Calculated properties

formula & symmetry & method & result \\
\hline
ordered In$_{0.25}$Ga$_{0.25}$Al$_{0.5}$Cl$_{2}$ & P$\bar{3}$m1, trigonal & HSE06 & theoretical direct gap E$_{g}$^dir 4.88 eV; theoretical electronic band gap E$_{g}$ with SOC included 4.70 eV \\
K$_{2}$PuCl$_{4}$F$_{2}$ & C2/m, monoclinic & HSE06 & theoretical direct gap E$_{g}$^dir 3.00 eV \\
K3Ni2Cl7 & I4/mmm & HSE06 & theoretical direct gap E$_{g}$^dir 3.89 eV \\
Rb$_{3}$UPu$_{2}$S$_{6}$ & C2/m, monoclinic & r2SCAN+rVV10 & theoretical direct gap E$_{g}$^dir 0.17 eV \\
NaNpVCl$_{6}$ & P$\bar{3}$1c, trigonal & HSE06 & theoretical direct gap E$_{g}$^dir 3.80 eV \\
ICl & P2$_{1}$/c, monoclinic & HSE06 & theoretical direct gap E$_{g}$^dir 2.78 eV; theoretical electronic band gap E$_{g}$ with SOC included 2.59 eV; theoretical spin-orbit-corrected direct band-gap energy 2.66 eV \\
BaAlBrCl$_{4}$ & C2/m, monoclinic & HSE06 & theoretical direct gap E$_{g}$^dir 5.37 eV; theoretical electronic band gap E$_{g}$ with SOC included 5.29 eV \\
NiGaAlO$_{4}$ & Imma, orthorhombic & HSE06 & theoretical direct gap E$_{g}$^dir 3.80 eV \\
Ag$_{2}$CuMnO$_{4}$ & P2/m, monoclinic & HSE06 & theoretical direct gap E$_{g}$^dir 1.76 eV \\
Y4O(NO3)(OH)9 & P21 & HSE06 & theoretical direct gap E$_{g}$^dir 5.37 eV; theoretical electronic band gap E$_{g}$ with SOC included 5.28 eV \\
CuGeAsS & R3m, rhombohedral & HSE06 & theoretical direct gap E$_{g}$^dir 0.39 eV; theoretical electronic band gap E$_{g}$ with SOC included 0.39 eV; theoretical spin-orbit-corrected direct band-gap energy 0.39 eV \\
SrPbSn2Br8 & P2/m & HSE06 & theoretical direct gap E$_{g}$^dir 3.17 eV; theoretical electronic band gap E$_{g}$ with SOC included 2.62 eV; theoretical spin-orbit-corrected direct band-gap energy 2.82 eV \\